compound	symmetry	case	theory	remark	calculated energy gap [eV]
tetragonal ScPt5Pb2 intermetallic	I4/mmm	-	SCAN+rVV10	-	0.0
Cu2TiSeTe2	Cmc21	-	HSE06	-	0.0
cubic CS2	Pa-3	-	HSE06+D3	-	4.4
tetragonal thallium cobalt tin telluride Tl2CoSnTe4	I-42m	-	PBEsol+DMFT	-	0.5
trigonal zirconium tin sulfide ZrSn2S6	P-31c	-	rev-vdW-DF2	-	0.3
rhombohedral iron bromide FeBr3	R-3	at 0.5 GPa	HSE06	-	2.4
orthorhombic PbZn3S2Se2	Pmm2	-	HSE12s	-	1.6
tetragonal copper tin zinc oxide CuSn2Zn3O6	P4mm	-	HSE06+D3(BJ)	doubtful: a missing or small moment may come from starting with too little spin, or none	0.0
Pd2AgGe	P4/mmm	on the lattice of Pd2AgSn	HSE06	-	0.0
rhombohedral MgIn2SiO6	R-3	-	r²SCAN	-	2.8
BaNi3Si	P4/nmm	on the lattice of BaAu3Si	LDA	-	0.0
trigonal Ni5Ag3In4 intermetallic	P3m1	-	LDA	-	0.0